DFT results

compound & functional & W$_{sep}$ [J/m^2] & minimum distance across the interface d$_{min}$ [Å] & interface dipole [eV] \\
\hline
F-43m GaN(110) on Pa-3 SrN2O6(110) & r²SCAN+rVV10 & 0.642 & 2.12 & 0.451 \\